Calculated properties

Q: What does r2SCAN give for Cs3KRb2Au3Br3 (space group Cm)?
A: The average nearest-neighbor distance at the 6-coordinate Br site is 3.529 Å.